Calculated properties

We ran HSE06-D3(BJ)//r2SCAN+rVV10 on MoOCl4 adsorbed on amorphous SiO2 with a surface F density of 4.1 nm⁻² (slab cell with a surface area of 1.45 nm²) (remark: not checked against measurements; one patch of a glass that a learned potential made; the slab has a lower form) and found that its molecular adsorption energy, E(surface + molecule) − E(surface) − E(molecule) is -0.88 eV.
We ran rev-vdW-DF2//r2SCAN+rVV10 on the reaction RuCpEt(CO)2 → C9H9O2Ru* + H* (by C-H scission; RuCpEt(CO)2 = dicarbonyl(cyclopentadienyl)(ethyl)ruthenium) on amorphous RuO2 film on Ru(0001) bearing 3.8 OH/nm² (model of the native oxide on Ru) (slab cell with a surface area of 1.57 nm²) (remark: not checked against measurements; its electronic state is in doubt; one patch of a glass that a learned potential made) and found that its reaction energy from the separated reactants to the adsorbed products is -1.43 eV.